With DFT (LDA), we obtain for Al$_{3}$Co$_{2}$ (R$\bar{3}$m) a density of states within about 0.2 eV of the Fermi level of 0.733 states/eV per atom, a spin polarisation near the Fermi level of -27.75 % and a largest spin moment on one atom of 0.664 μB.